DFT results

* substitutional hydrogen on an oxygen site (H_O) in amorphous SnO2: HSE06 (relaxed in HSE06) (remark: a learned potential made the glass; not checked against measurements) σ(ΔE) over sites per H for vacancy filling from H2(g), q_empty = 0, q_filled = +1, EF = E_CBM 0.87 eV, σ(ΔE) over sites per H for vacancy filling from H2(g), q_empty = +2, q_filled = +1, EF = E_CBM 0.57 eV
* an O vacancy holding one H in amorphous In-Si-Zn oxide (In:Si:Zn = 3:1:2): HSE06 (relaxed in HSE06) (remark: a learned potential made the glass; not checked against measurements) σ(ΔE) over sites per H for vacancy filling from H2(g), q_empty = 0, q_filled = +1, EF = E_CBM 0.59 eV, σ(ΔE) over sites per H for vacancy filling from H2(g), q_empty = +2, q_filled = +1, EF = E_CBM 0.36 eV